Calculated properties

According to DFT (r2SCAN), tetragonal Pt<sub>5</sub>NiCu<sub>4</sub> in P4/mmm has a net moment of 0.2 μB/atom.
According to DFT (r2SCAN), the (001) surface of EuH2 in Pnma (6.9 Å film) has a net moment of 2.3 μB/atom.
At the SCAN+rVV10 level, hexagonal Sc<sub>3</sub>Hf<sub>3</sub>MnTeSe in P-6 shows a net moment of 0.2 μB/atom.
According to optB88-vdW, a (11-20)-oriented slab of PtPdNi<sub>2</sub> (ca. 8 Å thick) has a net moment of 0.5 μB/atom.
At the MGGAC level, the (110) facet of cubic Fe<sub>3</sub>Ge in Fm-3m (film thickness 8.0 Å) shows a net moment of 2.0 μB/atom.
According to DFT (r2SCAN), the (100) facet of tetragonal YCoSb<sub>2</sub> in P4/nmm (film thickness 8.5 Å) has a net moment of 0.3 μB/atom.
According to DFT (r2SCAN), the (110) surface of Fe3Pt2Ni5 in P4/mmm (5.5 Å film) has a net moment of 1.4 μB/atom.
According to SOGGA, the RbNiInCl6(11-20) surface in P312 (6.3 Å thin film) has a net moment of 0.2 μB/atom.
According to vdW-DF, the (11-20) surface of NiF3 in R-3 (4.8 Å film) has a net moment of 0.2 μB/atom.
At the HISS level, a two-dimensional structure of monoclinic VSnS<sub>4</sub> in C2/m (thickness of 2 layers) shows a net moment of 0.2 μB/atom.
At the DFT (PBEsol) level, the (001) facet of orthorhombic V<sub>2</sub>TiO<sub>5</sub> in Cmcm (film thickness 14.6 Å) shows a net moment of 0.5 μB/atom.
According to DFT (PBEsol), the (010) facet of orthorhombic FeSb<sub>2</sub> in Pnnm (film thickness 16.1 Å) (remark: doubtful) has a net moment of 0.1 μB/atom.
At the HSEsol level, the (110) surface of MnFePtNi3 in P4mm (7.4 Å film) shows a net moment of 1.7 μB/atom.
According to DFT (PBEsol), the (010) facet of orthorhombic Ni<sub>5</sub>Ge in Cmmm (film thickness 5.2 Å) has a net moment of 0.2 μB/atom.
According to hybrid DFT (HSE06), the (110) facet of tetragonal CrCo<sub>5</sub>Ga<sub>4</sub> in P4/mmm (film thickness 4.0 Å) has a net moment of 1.0 μB/atom.
At the HISS level, the (100) facet of tetragonal CaCo<sub>4</sub>As<sub>2</sub> in P4<sub>2</sub>/mnm (film thickness 14.4 Å) (remark: doubtful: the cells may be in different spin or electronic states, so their differences needn't come from the stated change) shows a net moment of 1.1 μB/atom.